compound	symmetry	method	volume [Å³/atom]
WTi$_{2}$SiC$_{4}$	No. 6	r2SCAN	12
Ag3GaAl2	Pmmn	PET-OMAD-S (machine-learned potential)	16
Ag$_{8}$Sn	No. 139	r2SCAN+SOC	18
TiPtPd$_{2}$	No. 123	PET-OMAD-S (machine-learned potential)	15
Y6Co3Pd2AuC3	C2/m	PBEsol	17
wolframite-type iron(II) molybdate	P2/c, No. 13	PBEsol	11
La$_{3}$Al$_{3}$Si	No. 44	PBEsol	26
IrPd$_{2}$Sn$_{4}$	No. 166	PBEsol	21
Ti$_{5}$Ta	No. 189	PET-OMat-S (machine-learned potential)	17
YLuSc$_{2}$In$_{2}$O	No. 63	SevenNet-0 (machine-learned potential)	23
CuTlTe2	Fdd2	SevenNet-l3i5 (machine-learned potential)	32
V$_{3}$Ni	No. 223	r2SCAN	12